DFT results

- Pb3Y2MoO9 (P-3m1): GW (G₀W₀@r²SCAN) calculated E_g^dir 3.077 eV
- C10H12N2 (P2_1/c), at 0.5 GPa: evGW@r²SCAN calculated VBM–CBM gap 6.93 eV
- RuPd4IrSi3 (Amm2): PBEsol atomic volume 13.9 A^3/atom
- ScAsSeTe2 (R-3m): rev-vdW-DF2 calculated VBM–CBM gap 0.00 eV
- Ir4Co5Ni (P-6m2): MACE-MPA-0 (machine-learned potential) E_f 0.07 eV per atom
- Ni3AuCu2Sn2 (Amm2), uniaxial strain ε = +1% along [001]: r2SCAN distance from copper to the furthest atom in its first coordination sphere 3.099 Å, average transverse strain -0.351 %
- Ta3Ge (I-4), biaxial ε_∥ = +1.5%, (001) plane: r2SCAN a 10.52 Å, c-axis lattice parameter 5.109 Å, theoretical density 14.47 g/cm³, average distance from each atom to its closest neighbor 2.636 Å, shortest Ge–neighbor distance in the first coordination shell 2.631 Å, distance from germanium to the furthest atom in its first coordination sphere 2.948 Å; vs experimental value: unstrained Ta3Ge (Fe3P type, I-4): a = 10.342, c = 5.153 Å (X-ray powder diffraction), density 14.83 g/cm³ (X-ray density, X-ray powder diffraction)
- Ti3Cr2C2N3 (I4mm), at 12 GPa: vdW-DF2 density of electronic states g(E) within roughly 0.2 eV on either side of the Fermi level 0.446 states/eV per atom, spin polarization ratio near the Fermi energy 12.91 %, largest on-site spin moment 2.443 μB